Computed values

| formula | case | functional | A(¹³C) principal value (smallest in magnitude) [MHz] | intermediate-magnitude principal value of the ¹³C hyperfine tensor [MHz] | ¹³C hyperfine tensor eigenvalue with the largest absolute value [MHz] | core-polarization correction to the ¹³C Fermi-contact hyperfine coupling [MHz] |
|---|---|---|---|---|---|---|
| beta-SiC | vanadium replacing silicon, 3C polytype, charge -1, spin 1, about Td symmetry, nucleus: C with 4 Si at 1.87 to 1.89 Å, 4.78 Å from the atom with the most spin, mean of 12 alike | HSE | 0.60 | 0.66 | 1.10 | 0.04 |